DFT results

When the clean p(2×2)-reconstructed Ge(100) surface with asymmetric (buckled) dimers after uptake of 0.8 HCl/nm² (in-plane supercell area: 1.28 nm2) is calculated with r2SCAN+rVV10 (remark: from a provisional projection), the bond-averaged H-Ge ICOHP for added H atoms with Ge coordination number 1 is -6.03 eV and the mean BO(H–Ge) by ICOBI, added H bonded to 1 Ge is 0.93.